First-principles data

r2SCAN+rVV10 on r2SCAN geometries gives one impact of a neutral 25 eV Kr atom on Si(100)-(2×1), with one Br on each dimer atom (incident along the normal, aimed at a point 0.1 Å from the highest Si atom, on a line that passes 0.77 Å from Br 2.1 Å above the top and 0.10 Å from Si at the top, slab at 0 K) (remark: not checked against measurements; one trajectory, not a mean) a ΔE from the pre-impact slab and free projectile to the relaxed slab and everything that left it, at rest of 5.72 eV. r2SCAN+rVV10 on r2SCAN geometries predicts that one impact of a neutral 5 eV F atom on Cu(111) without adsorbates (incident along the normal, on a line that passes 0.71 Å from Cu at the top and 1.90 Å from Cu at the top, slab at 0 K) (remark: not checked against measurements; a longer run might end differently; one trajectory, not a mean) has a long-term energy change, relaxed F-bearing slab and sputtered species at rest, relative to the intact slab plus the free F projectile of -3.93 eV.